DFT results

clean InN(10$\bar{1}$0) surface, reaction Zn (adatom) + In (top layer) → Zn (top layer) + In (adatom) (an adatom's exchange into the top layer), 1.61 nm² supercell by RPBE//r2SCAN+rVV10 (remark: not checked against measurements) -> activation barrier 0.88 eV, reverse barrier 1.69 eV
adsorbate-free Ge(100) with p(2×2) dimer buckling, reaction B2H6 → B2H5* + H*, surface cell area 1.28 nm² by HSE06-D3(BJ)//r2SCAN+rVV10 (remark: r2SCAN+rVV10 missed its lab check on barriers; a lower path may exist; other bonds change too) -> activation barrier (from the adsorbed state) 0.64 eV, transition-state energy (relative to the separated reactants) 0.18 eV
bare (100) face of TiN, reaction [C4H7O]* + HfCl4 → Cl* + [C4H7O]HfCl3* at a full inhibitor layer of butanal (bound by butanal → C4H7O* + ½ H2; 5.6 per nm²), surface cell area 1.78 nm² by rev-vdW-DF2//r2SCAN+rVV10 (remark: not checked against measurements; from a constrained structure, not a true saddle; its electronic state is in doubt) -> activation barrier (from the adsorbed state) 1.41 eV
β-Si$_3$N$_4$(0001) slab whose surface carries 6.0 F atoms and 6.0 NH species per nm², ligand transfer F* + SiCl4 → Cl* + SiFCl3, which hands Cl to a top Si atom (originally bonded to 3 N and 1 F), 1.50 nm² supercell by HSE06-D3(BJ)//r2SCAN+rVV10 (remark: r2SCAN+rVV10 missed its lab check on barriers) -> activation barrier (from the adsorbed state) 2.39 eV, transition-state energy (relative to the separated reactants) 1.93 eV, reverse barrier (from the adsorbed products) 2.35 eV, overall barrier (largest rise from any state to a later one, desorption included) 2.39 eV
hydroxylated monoclinic ZrO$_2$($\bar{1}$11) with 4.5 bridging OH nm⁻², reaction Hf(MeCp)2Me(OMe) → Hf(MeCp)2(OMe)* + Me* (Hf(MeCp)2Me(OMe) = methoxo(methyl)bis(methylcyclopentadienyl)hafnium), surface cell area 1.33 nm² by optB88-vdW//r2SCAN+rVV10 (remark: r2SCAN+rVV10 missed its lab check on barriers; includes a rearrangement of the surface) -> activation barrier (from the adsorbed state) 1.04 eV
hydroxylated wurtzite ZnO(10-10), with 3.0 terminal OH, 3.0 bridging OH and 3.0 H2O per nm², reaction O-H* + SiMe3(NMe2) → O-SiMe3* + HNMe2 (first ligand exchange), 1.34 nm² supercell by RPBE//r2SCAN+rVV10 (remark: r2SCAN+rVV10 missed its lab check on barriers) -> activation barrier (from the adsorbed state) 0.88 eV, transition-state energy (relative to the separated reactants) 1.14 eV, reverse barrier (from the adsorbed products) 0.63 eV, overall barrier (largest rise from any state to a later one, desorption included) 1.27 eV
Ti(0001) whose terrace holds 3.4 Br atoms per nm², etch step *TiBr + *Br → TiBr2(g) (the Ti is an adatom, and takes Br from the terrace), 1.19 nm² supercell by RPBE//r2SCAN+rVV10 (remark: not checked against measurements; a higher saddle may lie on the way; its electronic state is in doubt; r2SCAN+rVV10's magnetism here may be an artefact) -> activation barrier 0.07 eV, reverse barrier (from the adsorbed products) 0.16 eV
bare Mo(110), reaction [C6H17N2Si]* + Mo(C6H6)2 → [C6H17N2Si]Mo(C6H6)* + C6H6 at a full inhibitor layer of bis(dimethylamino)dimethylsilane (bound by SiMe2(NMe2)2 → SiC6H17N2* + ½ H2; 2.0 per nm²), 1.54 nm² cell by rev-vdW-DF2//r2SCAN+rVV10 (remark: not checked against measurements; a spectator ligand has slipped on or left its metal; from a constrained structure, not a true saddle) -> activation barrier (from the adsorbed state) 2.61 eV
amorphous HfO2 with 6.7 OH per nm², carrying the product of O-H* + RuO4 → O-RuO3(OH)*, reaction RuO3(OH)* + H2 → (RuO3(OH)·H2)* (with its H-H bond parted), 1.19 nm² cell by r2SCAN+rVV10 (remark: not checked against measurements; one patch of a glass that a learned potential made) -> activation barrier (from the adsorbed state) 0.25 eV, transition-state energy (relative to the separated reactants) 0.12 eV, reaction energy (from the separated reactants to the adsorbed products) -3.49 eV
bare β-Ga2O3(010), ligand transfer O* + CCl4 → O-CCl3* + Cl*, which hands Cl to a top Ga atom (originally bonded to 3 O), 1.37 nm² cell by RPBE//r2SCAN+rVV10 (remark: not checked against measurements; its electronic state is in doubt; the path was followed in a higher electronic state; the surface is metastable, as it has a lower form) -> activation barrier (from the adsorbed state) 0.34 eV, transition-state energy (relative to the separated reactants) 0.61 eV, reverse barrier 2.72 eV, overall barrier (largest rise from any state to a later one) 0.61 eV
Cu2O(100) with 5.6 bridging OH per nm² (a model of copper's native oxide), reaction RuCp2 → Ru(C5H5)* + C5H5* (RuCp2 = bis(cyclopentadienyl)ruthenium), 1.43 nm² cell by rev-vdW-DF2//r2SCAN+rVV10 (remark: r2SCAN+rVV10 missed its lab check on barriers) -> activation barrier (from the adsorbed state) 2.73 eV, transition-state energy (relative to the separated reactants) 2.07 eV
bare Pt(111), reaction Mo(CO)6 → Mo(CO)5* + CO*, 1.07 nm² cell by rev-vdW-DF2//r2SCAN+rVV10 (remark: r2SCAN+rVV10 missed its lab check on barriers; a lower, reacted state exists; its electronic state is in doubt) -> activation barrier (from the adsorbed state) 0.09 eV
Si(111), with one H on each top Si atom, etch step H2O2(g) → H2O (near the surface, with no covalent bond to it) + O (on a further Si and a further H), with the surface's Si-H parted (the first reaction of H2O2 near the Si-Si back bond of (*Si)Si(OH)3; once the site has reacted with 2 H2O), 1.15 nm² cell by r2SCAN+rVV10 (remark: this method missed its lab check on barriers; another bond may react more easily) -> activation barrier (from the adsorbed state) 0.68 eV, transition-state energy (relative to the separated reactants) 0.05 eV, reverse barrier 4.94 eV
α-cristobalite SiO2(101) with 4.9 single silanols per nm², reaction O-Si(nPr)Cl2* + H2O → O-SiCl2(OH)* + C3H8 (co-reactant's ligand exchange; following O-H* + Si(nPr)Cl3 → O-Si(nPr)Cl2* + HCl; the grafted Si is bonded to one O of the surface), 1.63 nm² cell by HSE06-D3(BJ)//r2SCAN+rVV10 (remark: r2SCAN+rVV10 missed its lab check on barriers; a higher saddle may lie on the way) -> activation barrier (from the adsorbed state) 2.33 eV, transition-state energy (relative to the separated reactants) 1.60 eV, reverse barrier (from the adsorbed products) 2.74 eV
2×1-reconstructed Si(001), otherwise H-terminated, reaction SiH3Cl(g) → SiH3* + Cl* (dissociative adsorption; SiH3 goes to the Ge atom and Cl to the Si atom) at neighbouring atoms of two dimers in one row (bare Si and bare Ge), 2.36 nm² supercell by rev-vdW-DF2//r2SCAN+rVV10 (remark: r2SCAN+rVV10 missed its lab check on barriers) -> activation barrier (from the adsorbed state) 0.32 eV, transition-state energy (relative to the separated reactants) -0.34 eV, reverse barrier 1.99 eV, overall barrier (largest rise from any state to a later one) 0.32 eV
fluorinated anatase TiO2(101), with 5.2 terminal F and 5.2 bridging F per nm², etch step *TiF2 + HF(g) → *TiF2-F + H (on 1 F) (HF splitting its H-F bond), cell area 1.16 nm² by HSE06-D3(BJ)//r2SCAN+rVV10 (remark: not checked against measurements) -> activation barrier (from the adsorbed state) 0.90 eV, transition-state energy (relative to the separated reactants) 0.69 eV
hexagonal La$_2$O$_3$(0001) hydroxylated to 10.0 OH/nm², reaction O-H* + Hf(NMe2)4 → O-Hf(NMe2)3* + HNMe2 (first ligand exchange), 1.20 nm² supercell by HSE06-D3(BJ)//r2SCAN+rVV10 (remark: r2SCAN+rVV10 missed its lab check on barriers) -> activation barrier (from the adsorbed state) 0.33 eV, transition-state energy (relative to the separated reactants) -1.92 eV, reverse barrier (from the adsorbed products) 0.34 eV, overall barrier (largest rise from any state to a later one, desorption included) 0.59 eV
GaAs(110), with one OH on each top Ga and one H on each top As, etch step *Ga + *AsH2 + HCl(g) → *Ga-Cl + AsH3(g) (HCl turning AsH2 into AsH3; once the site has reacted with 1 HCl), 1.35 nm² supercell by rev-vdW-DF2//r2SCAN+rVV10 (remark: not checked against measurements; a barrierless path may exist; a higher saddle may lie on the way; a lower path may exist; a surface atom is also pulled from its site; other bonds change too; the saddle covers only a later part of the step; the surface is metastable, as it has a lower form) -> activation barrier (from the adsorbed state) 0.78 eV
H-passivated Si(001)-(2×1) with one C atom immediately below the reaction site, reaction SiCl2(g) + H* → SiHCl2* (insertion in a surface bond) at a surface Si atom, 2.36 nm² supercell by HSE06-D3(BJ)//r2SCAN+rVV10 (remark: not checked against measurements) -> activation barrier (from the adsorbed state) 0.56 eV, transition-state energy (relative to the separated reactants) -0.31 eV, reverse barrier 1.77 eV, overall barrier (largest rise from any state to a later one) 0.56 eV
W (110), bare, reaction OctPO3H2 → C8H18O3P* + H* (by O-H scission; OctPO3H2 = octylphosphonic acid), surface cell area 1.48 nm² by rev-vdW-DF2//r2SCAN+rVV10 (remark: r2SCAN+rVV10 missed its lab check on barriers; crowded by its periodic images) -> activation barrier (from the adsorbed state) 0.21 eV, transition-state energy (relative to the separated reactants) -1.93 eV
amorphous Al2O3 with 7.2 OH per nm², reaction O-H* + Mo(NtBu)2(NMe2)2 → O-Mo(NtBu)2(NMe2)* + HNMe2 (Mo(NtBu)2(NMe2)2 = bis(tert-butylimido)bis(dimethylamido)molybdenum) at a full inhibitor layer of aniline (bound by aniline + OH* → C6H6N* + H2O; 4.5 per nm²), 1.11 nm² cell by optB88-vdW//r2SCAN+rVV10 (remark: not checked against measurements; a surface atom is drawn up, over an unknown barrier; crowded by its periodic images; from a constrained structure, not a true saddle; one patch of a glass that a learned potential made; the slab has a lower form) -> activation barrier (from the adsorbed state) 10.84 eV
bare Ru(0001), reaction MoO2Br2 → MoOBr2* + O*, 1.01 nm² cell by r2SCAN+rVV10 (remark: this method missed its lab check on barriers; a higher saddle may lie on the way; a lower path may exist; a structure isn't fully relaxed; the adsorbed molecule has a nearly broken bond) -> activation barrier (from the adsorbed state) 1.57 eV
phosphosilicate glass with one P to eight Si (modelled as Si32P4O74), reaction Si-O + HF → Si-F + H-O of one molecule with one Si-O bond, at the bond with the lowest transition state found by PBE0-D3(BJ) on r2SCAN+rVV10 geometries (remark: barely checked against measurements; the glass is a bond-switching model; probably about 0.2 eV too low, to judge by coupled cluster on molecules; the molecule may have easier ways to react) -> activation barrier (from the molecule's lowest state beside the bond) 0.96 eV
H-covered Si(001)-2×1, with one Sn atom in the nearest like top site that isn't bonded to the site, reaction H* + H* → H2(g) (recombinative desorption) at neighbouring atoms of two dimers in one row (Si-H and Si-H), 2.36 nm² cell by rev-vdW-DF2//r2SCAN+rVV10 (remark: r2SCAN+rVV10 missed its lab check on barriers) -> activation barrier 2.08 eV, reverse barrier (from the adsorbed products) -0.08 eV, overall barrier (largest rise from any state to a later one, desorption included) 2.24 eV
AlN(10-10), with one NH2 on each top Al and one H on each top N, reaction N-H* + MgCp2 → N-Mg(C5H5)* + CpH (first ligand exchange), 0.93 nm² cell by r2SCAN+rVV10 (remark: this method missed its lab check on barriers; a higher saddle may lie on the way) -> activation barrier (from the adsorbed state) 1.00 eV, transition-state energy (relative to the separated reactants) -0.11 eV, reverse barrier (from the adsorbed products) 0.13 eV, overall barrier (largest rise from any state to a later one, desorption included) 1.32 eV
clean (2×2)-reconstructed InAs(111)B surface, reaction H2S(g) → SH* + H* (dissociative adsorption) at two atoms of one trimer (bare As and bare As), 1.92 nm² supercell by rev-vdW-DF2//r2SCAN+rVV10 (remark: r2SCAN+rVV10 missed its lab check on barriers) -> activation barrier (from the adsorbed state) 1.46 eV, transition-state energy (relative to the separated reactants) 1.25 eV, overall barrier (largest rise from any state to a later one) 1.46 eV
diamond(111), with one H on each top C atom, reaction C-H* + SiMe3(NMe2) → C-SiMe3* + HNMe2 (ligand exchange on a hydrogen-ended surface), 0.88 nm² supercell by RPBE//r2SCAN+rVV10 (remark: not checked against measurements; a structure isn't fully relaxed) -> activation barrier (from the adsorbed state) 4.40 eV, transition-state energy (relative to the separated reactants) 4.67 eV, reverse barrier (from the adsorbed products) 2.36 eV, overall barrier (largest rise from any state to a later one, desorption included) 4.67 eV